amorphous In-Zn oxide (In:Zn = 1:1), O atom (neighbours Zn at 1.96 Å (which has 4 O), In at 2.11 Å (5 O), In at 2.17 Å (4 O), In at 2.37 Å (6 O); 2.52 Å from the defect) at an O vacancy (charge +2; the missing O was bonded to 4 In; nearest metals In at 2.2 Å, In at 2.3 Å, In at 2.4 Å, In at 2.8 Å and Zn at 3.2 Å)
functional: LAK with a full core hole on r2SCAN geometries
remark: such values missed their lab check; a learned potential made the glass
chemical shift of the O K absorption edge onset vs. the same atom with the defect absent: 0.70 eV
E_centroid(with defect) − E_centroid(without defect) for the same atom's O K-edge absorption: -0.41 eV

intermediate in the gas-phase ligand-exchange reaction RuOF4 + AlI3 → RuOF3I + AlFI2, singlet state, old and new bonds both present
functional: ωB97X-D3(BJ)
entropy relative to the separated reactants at 298 K and 1 bar: -161.0 J/(mol K)
Hirshfeld partial charge summed over the first reactant's atoms: -0.15 e

MgZnO2 (Pmc21) with W on 12.5% of the Mg sites (2.6×10²¹ cm⁻³), ordered alloy, periodic array of neutral dopants, at the undoped r2SCAN lattice, no spin-orbit coupling
functional: HSE06 on r2SCAN geometries
remark: not checked against measurements; the host is distorted throughout the cell
calculated centroid of the second-lowest majority-spin impurity band in the band gap, measured from the valence band maximum: 2.67 eV
calculated E − E_V at the bottom of the second-lowest majority-spin in-gap impurity band: 2.54 eV
calculated top of the second-lowest majority-spin impurity band in the band gap, measured from the valence-band maximum: 2.85 eV
filled fraction of the second-lowest in-gap impurity band (majority spin): 100 %
fraction on the tungsten atom of the second-lowest majority-spin impurity band in the gap: 69 %
site-projected weight on the neighbors of W (second in-gap impurity band from the bottom, majority spin): 20 %

amorphous Ga-Zn-O with Ga:Zn = 1:1, O atom (bonded to 2 Ga and 1 Zn; 3.16 Å from the defect) at an O vacancy (charge +2; the missing O was bonded to 2 Ga and 1 Zn; nearest metals Ga at 2.0 Å, Ga at 2.1 Å, Zn at 2.1 Å, Ga at 2.2 Å and Ga at 3.2 Å)
functional: HSE06 on r2SCAN geometries
remark: such values missed their lab check; a learned potential made the glass; includes a lasting rearrangement of the glass
C_Q (e²qQ/h) of ¹⁷O: 5.28 MHz

bare anatase TiO2(101), Al atom (bonded to 3 Cl, and to O of the surface) of intact adsorbed AlCl3, coverage 0.86 per nm²
functional: r2SCAN on r2SCAN+rVV10 geometries
ground-state Bader charge of Al: 2.41 e
Bader charge of Al with the core hole (hole charge included): 2.65 e
adsorbate Bader electron gain in the core-hole state (overstates charge transfer): 0.23

clean α-Al2O3(0001), C atom (bonded to 2 C and 2 Co) of intact adsorbed dicobalt hexacarbonyl tert-butylacetylene, surface coverage 0.73 nm⁻²
functional: HSE06 ΔSCF on r2SCAN+rVV10 geometries
remark: not checked against measurements; a bond of the surface opens
core-level C 1s binding-energy shift (relative to C bonded to 2 C and 2 Co in gaseous CCTBA): -0.06 eV

bare Pt(111) surface, C atom (in C6H18N3Si; bonded to 3 H and N; C-N 1.45 Å) of reacted SiH(NMe2)3 (split into C6H18N3Si (on Pt) and H (on Pt)), surface coverage 0.94 nm⁻²
functional: r2SCAN on r2SCAN+rVV10 geometries
remark: other products may be lower; the hole is probably overscreened in this small cell
Bader charge of C with the core hole (hole charge included): -0.76 e
adsorbate Bader electron gain in the core-hole state (overstates charge transfer): 0.48

non-crystalline In–Ga–Zn oxide with [In]:[Ga]:[Zn] = 2:3:1, H atom (of a hydroxyl; nearest O at 0.978 and 1.96 Å; its O has Ga at 2.03 Å (which has 5 O), Ga at 2.05 Å (6 O), Ga at 2.28 Å (6 O)) at interstitial H (charge +1; as a hydroxyl; nearest metals Ga at 2.4 Å, Ga at 2.5 Å, In at 2.7 Å, Ga at 2.9 Å and Ga at 3.0 Å)
functional: r²SCAN
remark: such values missed their lab check, which had only other elements; a learned potential made the glass
²H quadrupole coupling C_Q (eQV_zz/h): 0.253 MHz
asymmetry parameter η of the electric field gradient tensor: 0.09

Si0.5Ge0.5(100)-(2×1), with one H on each dimer atom, etch step (*Si)GeF3 + HF(g) + H2O(g) → *SiH + GeF4(g) + H2O(g) (HF breaking the last Ge-Si back bond, with H2O as the proton's relay; once the site has reacted with 2 HF), at the Ge that starts bonded to F at 1.73, F at 1.75, F at 1.75 and Si at 2.39 Å, whose 2.39 Å bond breaks, 1.22 nm² cell
functional: rev-vdW-DF2//r2SCAN+rVV10
remark: r2SCAN+rVV10 missed its lab check on barriers; a lower path may exist; may include the relief of strain in an etched pit; one random arrangement of the alloy
reverse barrier from the adsorbed products: 1.78 eV

bare Ru(0001), one impact of a neutral 25 eV Ar atom, incident along the normal, on a line that passes 1.49 Å from Ru at the top and 1.54 Å from Ru at the top, slab at 0 K
functional: r2SCAN molecular dynamics
remark: one trajectory, not a mean
reflected Ar kinetic energy: 2.99 eV
E_f/E_i of the scattered Ar: 12.0 %
Ar reflection angle (from the surface normal): 5 °
θ_scat of reflected Ar (measured from the incident direction): 175 °

aqueous-phase F⁻ attack that cleaves the Si–N bond of the SiN_x model cluster Si(NH2)2(OH)-NHSiH3, 6 added explicit waters, c(etchant) = 1 mol/L, along the associative path
functional: PBE0-D3(BJ)/SMD//B3LYP-D4
remark: this method missed its lab check; ωB97M-V's Si-N barriers are far below those from measured etch rates
effective activation Gibbs energy at 25 °C (maximum rise above the lowest preceding minimum, reactants included): 46.4 kJ mol⁻¹
log₁₀(k_TST/s⁻¹) per bond (25 °C, [etchant] = 1 M): 4.7

Al(CH3)3 adsorbed on RuAl(110) exposing both Al and Ru atoms
functional: rev-vdW-DF2
smallest bond length between Al of the adsorbate and Ru of the surface: 2.52 Å
shortest Al-Al bond length at the adsorbate/surface interface: 2.68 Å
smallest bond length between C of the adsorbate and Ru of the surface: 2.35 Å
longest aluminum-carbon bond length in the adsorbate: 2.15 Å

HfSi2 [Cmcm], freestanding 1.3-nm-diameter nanowire oriented along the [001] direction, wire stoichiometry Hf10Si20, 30 atoms in the 1D unit cell, temperature 300 K, axial current flow
functional: RPBE on rescaled r2SCAN geometries
remark: not checked against measurements
ballistic Landauer conductance at μ − E_F = -0.2 eV: 5.40 G₀
ballistic Landauer conductance at μ − E_F = -0.1 eV: 4.71 G₀
ballistic Landauer conductance at μ − E_F = +0.1 eV: 5.89 G₀
ballistic Landauer conductance at μ − E_F = +0.2 eV: 8.16 G₀

F at the Σ3 (112)[1-10] symmetric tilt grain boundary in fcc Ir, substituting for Ir, 2.76 solute atoms per nm²
functional: PBEsol + SOC + Landauer transport
remark: the same calculation in r2SCAN missed its lab check on pure metals' clean boundaries; may not be converged
solute-induced increase in specific grain boundary resistance: 0.123 fΩ m²
area-specific resistance: 0.724 fΩ m²
average probability of electron reflection: 57.9 %
ballistic Landauer conductance per unit area: 0.7996 ×10¹⁵ S/m²

B/P co-doped amorphous silica (3 B and 2 P per 14 Si, Si28B6P4O75 supercell), reaction P-O + HBr → P-Br + H-O of one molecule with one P-O bond, at one 1.56 Å bond selected for a low transition-state energy, attacked P coordinated by 4 O, leaving O by 1 B and 1 P, P–O–B angle 110°
functional: PBE0-D3(BJ) on r2SCAN+rVV10 geometries
remark: the glass is a bond-switching model
calculated E_LUMO − E_HOMO at Γ for the starting cell without the molecule: 7.63 eV
calculated cell bandgap at the Γ point after the reaction: 6.89 eV

cleavage by aqueous HCl of the Zr–N bond in a ZrF3-NH2 cluster modeling the oxidized surface of zirconium nitride, 3 more waters included explicitly, 1 mol dm⁻³ etchant with its components already associated, metal first takes up the new ligand
functional: ωB97M-V/SMD//B3LYP-D4
remark: this method missed its lab check; includes the metal's uptake of water; the metal may hold too few waters
G(reactant complex) − G(separated reactants) at 25 °C: -172.6 kJ mol⁻¹
relative Gibbs energy of TS1 (Zr-Cl formation, 25 °C, separated reactants taken as zero): -144.2 kJ mol⁻¹
Gibbs energy with respect to the infinitely separated reactants of the intermediate with the bond intact and a new group other than water coordinated to the metal at 25 °C: -166.4 kJ mol⁻¹
Gibbs free energy ΔG at 25 °C of the second transition state, in which the Zr–N bond breaks and H is transferred, referenced to infinitely separated reactants: -126.9 kJ mol⁻¹
relative Gibbs energy of the post-reaction complex (25 °C, separated reactants as zero): -181.5 kJ mol⁻¹

gas-phase electron-impact dissociative ionization e + SeCl(NiPr2) → SeCl⁺ + NiPr2 + 2e
functional: PBE0-D3(BJ)//ωB97X-D3(BJ)
remark: not checked against measurements
thermochemical threshold at 0 K: 11.56 eV

rutile SnO2 [P42/mnm], Nb on Sn's site next to a vacancy of Sn, in its lowest form at each charge
functional: HSE06
remark: not checked against measurements
relaxation volume for q = -2, E_F at the VBM: 6.9 Å³
relaxation volume at charge -2, Fermi level at the bottom of the conduction band: -10.7 Å³

non-crystalline In–Ga–Zn oxide with [In]:[Ga]:[Zn] = 1:2:1, O atom (of a hydroxyl; neighbours Ga at 1.88 Å (which has 4 O), In at 2.11 Å (4 O); H at 1.005 Å; 1.0 Å from the defect) at interstitial H (charge +1; as a hydroxyl; nearest metals Ga at 2.4 Å, Ga at 2.5 Å, In at 2.6 Å, Ga at 2.7 Å and In at 3.0 Å)
functional: HSE06 ΔSCF on r2SCAN geometries
remark: a learned potential made the glass; without the cell's charged background, about 0.2 eV higher per unit of positive charge
ΔE_B(O 1s) with respect to the pristine-film O average: 1.57 eV

wurtzite GaN [P63mc], Ag-on-Ga substitution (Ag_Ga), charge +1, spin 3/2, about C3v symmetry, nucleus: Ga with 4 N at 1.94 to 1.95 Å, 3.23 Å from the atom with the most spin, mean of 3 alike
functional: HSE06
remark: the isotropic part lacks core polarization
isotropic hyperfine parameter a(⁶⁹Ga): -22.3 MHz
dipolar hyperfine coupling T(⁶⁹Ga) (A∥ = A_iso + 2T): 0.64 MHz

reaction 1/3 [CuCl]3(g) + 1/2 CH3CH2OH(g) → Cu(s) + 1/2 CH3CHO(g) + HCl(g)
functional: ωB97M-V with measured sublimation enthalpies
remark: this method missed its lab check
ΔH(298 K) of reaction: 0.32 eV

bare Al(111), Cl atom (in AlCl2; bonded to Al) of the adsorbed product of the step AlCl3 → AlCl2* + Cl*, coverage 0.91 per nm²
functional: PBEsol ΔSCF on r2SCAN+rVV10 geometries
remark: not checked against measurements; the product may have lower forms
Cl 2p3/2 binding energy shift relative to Cl bonded to Al in gas-phase AlCl3 (work function of the adsorbate-free surface added): -3.47 eV

vapor-phase ligand exchange between CrO2Cl2 and SiH3N(CH3)2 giving CrO2(N(CH3)2)Cl and SiH3Cl
functional: PW6B95-D3(BJ)//ωB97X-D3(BJ)
remark: not checked against measurements
heat of reaction ΔH at 298 K: -67.3 kJ mol⁻¹

amorphous Si3N4 with 4.3 NH2 and 4.3 NH per nm², band of the symmetric N-H stretch of hydrogen-bonded NH2 bonded to Si (mixed with the antisymmetric N-H stretch of weakly hydrogen-bonded NH2 bonded to Si; one mode per cell) at the reacting site before the step N-H* + SiMe3(NMe2) → N-SiMe3* + HNMe2, 1.2 nm² cell
functional: r2SCAN+rVV10
remark: such values missed their lab check in r2SCAN+rVV10; one small patch, and a learned potential made the glass; rough for a hydrogen-bonded group
band position with Morse anharmonic correction: 3357 cm-1

Y2O3(111) (bixbyite, fluorinated, bridging F at 3.1 nm⁻²), O atom (in CHO2; bonded to C, and to Y of the surface) of reacted HCOOH (split into CHO2 (on Y) and H (on O)), surface coverage 0.52 nm⁻²
functional: PBEsol ΔSCF on r2SCAN+rVV10 geometries
remark: not checked against measurements; other products may be lower
chemical shift ΔE_b of the oxygen 1s binding energy relative to oxygen bonded to carbon in HCOOH vapour: -1.87 eV

monoclinic ZrO2 [P21/c], Zn-on-Zr substitution (Zn_Zr), net spin moment: 0 μB for charge 0, 1 μB for charge -1
functional: r²SCAN
remark: one charge is never the lowest (negative U); one vibration describes it poorly; the host also self-traps holes; from an extrapolated curve; such barriers missed their lab check, and real ones can be far lower
classical hole trapping barrier from configuration-coordinate potential energy curves, defect charge -1 before capture: 0.41 eV
non-radiative hole-capture barrier by Marcus theory, starting from charge state -1: 0.47 eV

a-Al2O3/a-InGa3Zn2O8 stack, Ga atom (bonded to 4 O at 1.92 to 2.09 Å and 1 Zn at 2.56 Å; 1.6 Å from the defect's centre; 5.4 Å into the amorphous InGa3Zn2O8 from the interface) at an O vacancy (charge 0; 6.5 Å into the amorphous InGa3Zn2O8 from the interface) in a stack
functional: PBEsol ΔSCF on HSE06 geometries
remark: atoms' shifts narrowly missed their lab check; one small model of the interface
core-level shift (CLS) of Ga 2p from its mean binding energy inside the pristine (defect-free) amorphous InGa3Zn2O8: -0.53 eV
Ga 2p core-level shift in the initial-state approximation, relative to the average for atoms inside the amorphous InGa3Zn2O8 in the absence of the defect: 0.13 eV
screening contribution to the Ga 2p binding-energy shift with respect to the average inside the a-InGa3Zn2O8 without the defect: -0.66 eV

Cl_O in a-InGaZnO4 (cooling rate 270 K/ps)
functional: HISS
remark: a learned potential made the glass; not checked against measurements; a lower hop is often missed; one hop doesn't show how mobile it is; the sites that gave a value needn't be typical
spread (standard deviation) across sites of the lowest one-hop diffusion barrier of Cl, charge +1: 0.87 eV

fluorinated monoclinic HfO2(-111), with 18.3 F per nm², surface Hf atom (bonded to 4 F and 4 O; 2.3 Å below the adsorbate-free surface's top heavy atom) beside intact adsorbed HF, coverage 0.76 per nm²
functional: PBEsol ΔSCF on r2SCAN+rVV10 geometries
remark: its lab check passed, but had no case like this; the surface is metastable, as it has a lower form; its calibration, in a metal, may not carry over; a bond of the surface opens; less sure for a transition metal in a compound
binding energy E_b of the hafnium 4f7/2 level with respect to the vacuum level of the surface without adsorbates (calibrated to one measured line): 24.48 eV

bare CoSi2(111), ending in a Si-Co-Si trilayer, Ga atom (in a molecule with no bond to the surface; bonded to 3 C) of intact adsorbed GaEt3, coverage 0.91 per nm²
functional: r2SCAN+rVV10
remark: at best metastable, as a reacted form is lower
Ga-C bond distance: 2.01 Å
vertical position with respect to the top non-H surface atom prior to adsorption: 2.4 Å

RhSi [Pnma], dissolved Ir, rich limits set by the pure elements or spontaneous vacancies, ignoring other compounds
functional: PBEsol on r2SCAN geometries
remark: the same calculation in r2SCAN missed its lab check
activation energy for Rh-vacancy-mediated diffusion at equilibrium under Rh-rich conditions, referenced to the most stable site: 5.77 eV
equilibrium E_a for Rh-vacancy-assisted diffusion from the ground-state site, Si-rich: 4.00 eV

interstitial Zr atom in amorphous hydrogenated silicon carbonitride, a-SiCN:H, containing 39 at.% H, averaged over the lowest-energy site in each cell
functional: r2SCAN+rVV10 on r2SCAN geometries
remark: not checked against measurements; the glass is a bond-switching model; inside a band
(+3/+2) triple donor level above the valence band: -0.53 eV